| crystal | symmetry | method | formation energy [eV per atom] |
|---|---|---|---|
| PtAsP | P2<sub>1</sub>3 | r²SCAN | -0.68 |